Q: What does PET-OMat-S (machine-learned potential) give for CsHS3 (P21)?
A: The shear modulus (Hill average) is 3.50 GPa, the Young's modulus (Hill average) is 8.79 GPa, the Poisson's ratio (Hill average) is 0.257, the longitudinal speed of sound in a polycrystal is 2.062 km/s, the transverse speed of sound in a polycrystal is 1.178 km/s and the elastic Debye temperature is 125.0 K.

Q: What does MACE-MPA-0 (machine-learned potential) give for scheelite-type CaMoO4 (I41/a) (+1% biaxial strain in the (110) plane)?
A: The lowest optical phonon at the zone centre (negative if imaginary) is 104.0 cm⁻¹.

Task: estimate the PBEsol result for InLaSi2 (P-3m1) (remark: without LO-TO splitting).
Answer: highest zone-center phonon 311 cm⁻¹

Q: What does r2SCAN give for CaMg3 (Fm-3m) (using the Mg3La cell parameters) (remark: doubtful: the k-mesh, or the interpolation on it, may be too coarse)?
A: The density of states within about 0.2 eV of the Fermi level is 0.530 states/eV per atom and the mean Fermi velocity is 6.786 10⁵ m/s.

Q: What does LDA give for TlTaF6 (Fm-3m) (remark: without LO-TO splitting)?
A: The highest zone-center phonon is 698 cm⁻¹.

Task: estimate the MACE-MPA-0+D3(BJ) (machine-learned potential) result for LuBa2PO6 (Fm-3m).
Answer: formation energy -3.03 eV per atom

Q: What does HISS give for ZnRh2Cu (I-4m2)?
A: The density of states within about 0.2 eV of the Fermi level is 0.291 states/eV per atom, the spin polarisation near the Fermi level is 3.69 % and the largest spin moment on one atom is 0.837 μB.

Task: estimate the HISS result for ZrScTe (P4/nmm).
Answer: density of states within about 0.2 eV of the Fermi level 0.514 states/eV per atom

In the lab, unstrained Zn3In2O6 (lamellar, wurtzite-type ZnO slabs interspersed with InO3 lamella, R-3m) shows a band gap of 2.6 eV.
Task: estimate the HSE06 result for Zn3In2O6 (R3m) (+1.5% biaxial strain in the (0001) plane).
Answer: theoretical band gap 2.26 eV

Task: estimate the HSE06 result for Ag2BaP4 (Fddd).
Answer: density 4.866 g/cm³, mean distance to the nearest neighbour 2.435 Å, lattice constant a 6.683 Å, lattice constant b 8.609 Å, lattice constant c 22.63 Å and mean distance from the Ag site to its 2 nearest neighbours 2.418 Å

Task: estimate the PBEsol result for Rb2PoI6 (I4/m).
Answer: static dielectric constant 10.3

Q: What does r2SCAN give for GaIn2Sb3 (P3m1) (remark: without LO-TO splitting)?
A: The highest zone-center phonon is 207 cm⁻¹.

Q: What does rigid-ion Morse (force field) give for tin dioxide (Pbca) ((001) biaxial strain, ε∥ = +1.5%, ε⊥ = 0) (remark: doubtful: this method may have relaxed the cell to another structure than the given one)?
A: The lowest optical phonon at the zone centre (negative if imaginary) is 51.19 cm⁻¹.

Task: estimate the PBEsol result for GaCuZr (F-43m).
Answer: lowest optical phonon at the zone centre (negative if imaginary) 196.2 cm⁻¹

Task: estimate the PBEsol result for SnCdNa2Br6 (R3).
Answer: elastic constant C13 20.09 GPa, elastic constant C33 33.77 GPa, elastic constant C44 9.82 GPa, Poisson's ratio (Hill average) 0.354, longitudinal speed of sound in a polycrystal 2.891 km/s and transverse speed of sound in a polycrystal 1.373 km/s

Q: What does PBEsol give for Ag2SrSiS3Se (P1) (using the BaAg2SiS3Se cell parameters)?
A: The lowest optical phonon at the zone centre (negative if imaginary) is 34.63 cm⁻¹.

Q: What does PBEsol give for Sn2Se5 (C2/m)?
A: The shear modulus (Hill average) is 10.73 GPa, the Young's modulus (Hill average) is 27.22 GPa, the Poisson's ratio (Hill average) is 0.268, the longitudinal speed of sound in a polycrystal is 2.501 km/s and the transverse speed of sound in a polycrystal is 1.407 km/s.

Task: estimate the MS1 result for Ba2CN2O (R-3m).
Answer: formation energy -1.43 eV per atom

Q: What does r²SCAN+rVV10 give for SnTiO (P3m1)?
A: The lowest optical phonon at the zone centre (negative if imaginary) is 76.47 cm⁻¹.

Task: estimate the r²SCAN+rVV10 result for GeSb4Se7 (P-3m1).
Answer: lattice constant a 4.017 Å, lattice constant c 22.53 Å, density 5.869 g/cm³, mean distance to the nearest neighbour 2.810 Å, shortest distance from Sb to its first shell of neighbours 2.785 Å and longest distance from Sb to its first shell of neighbours 2.998 Å

Task: estimate the r2SCAN result for GaPtCoTi (I-4m2).
Answer: density of states within about 0.2 eV of the Fermi level 0.288 states/eV per atom and mean Fermi velocity 2.612 10⁵ m/s

Q: What does EAM (force field) give for Ni2PtCu3 (P3m1)?
A: The lowest optical phonon at the zone centre (negative if imaginary) is 44.18 cm⁻¹.

Q: What does HSE06 give for SrBr3 (P-1)?
A: The theoretical band gap is 2.67 eV.

Task: estimate the HSE06 result for Zn2AuBa (R-3m).
Answer: density of states within about 0.2 eV of the Fermi level 0.504 states/eV per atom and mean Fermi velocity 6.261 10⁵ m/s